Calculated properties

low-density a-InGaZnO4 (ρ = 5.24 g/cm³), Ga atom (neighbours O at 1.84, 1.86 and 1.96 Å; H at 1.57 Å; nearest metal In at 2.76 Å; 1.57 Å from the defect) at interstitial H (charge -1; as H on metal; nearest metals Ga at 1.6 Å, Ga at 2.5 Å, In at 2.7 Å, Ga at 3.2 Å and Ga at 3.8 Å) by DFT (r2SCAN) (remark: not checked against measurements; a learned potential made the glass; usually not the lowest form at this charge; without the cell's charged background, about 0.2 eV higher per unit of positive charge; with the core hole its sign may differ) -> ΔE_B(Ga 1s, initial state) with respect to the pristine-film Ga average 0.09 eV, initial-state Ga 1s core-level binding energy shift relative to the same atom in the defect-free structure -0.35 eV